First-principles data

NaBaTiBiO6 (F-43m), +1% biaxial strain in the (001) plane, other dimensions held | SCAN+rVV10 | strain energy per atom: 2.764 meV/atom | mean biaxial stress (tension positive): 3.753 GPa
AgIn<sub>3</sub>As<sub>2</sub>Te<sub>2</sub> (#115), strained +0.75% in shear between [001] and [100] | LDA | strain energy per atom: 0.134 meV/atom | shear stress τ: 0.191 GPa
In<sub>2</sub>ZrSe<sub>3</sub> (#11), +2.4% (010) biaxial strain, out-of-plane dimension fixed | r2SCAN+rVV10 | strain energy per atom: 4.604 meV/atom | mean biaxial stress (tension positive): 1.046 GPa
BaSrLaTaO<sub>6</sub> (#8), uniaxial strain ε = +3% along [001] | PBEsol | strain energy per atom: 7.068 meV/atom | uniaxial stress (tension positive): 5.063 GPa